Simulation summary

| Compound | Space group | System | Method | Remark | Isotropic ⁶⁹Ga hyperfine coupling a [MHz] | Axial ⁶⁹Ga hyperfine coupling b (A∥ = a + 2b) [MHz] |
|---|---|---|---|---|---|---|
| wurtzite GaN | P63mc | Sb on N's site, charge +1, spin 1/2, about C1 symmetry, nucleus: Ga with 3 N at 1.91 to 1.94 Å and 1 Sb at 2.42 Å, 2.42 Å from the atom with the most spin | r²SCAN on HSE06 geometries | the isotropic part lacks core polarization; in a test radical the isotropic part was over 25% off the all-electron value | -38.5 | 10.6 |
| IGZO (InGaZnO<sub>4</sub>) | No. 10 | W<sub>In</sub>-V<sub>Ga</sub>, Ga and Zn ordered in rows, charge +2, spin 1, on the In site with 6 O at a mean 2.19 Å, about C1 symmetry, nucleus: Ga with 5 O at 1.82 to 2.16 Å, 2.16 Å from the atom with the most spin | PBEsol on HSE06 geometries | the isotropic part lacks core polarization | -29.0 | -0.46 |
| beta-Ga2O3 | C2/m | As on O's site, charge 0, spin 1/2, on the O site with 3 Ga at a mean 1.91 Å, about Cs symmetry, nucleus: Ga with 6 O at 1.94 to 2.09 Å, 4.46 Å from the atom with the most spin, mean of 2 alike | HSE06 | this charge is never the stable one; the isotropic part lacks core polarization | 24.7 | 2.11 |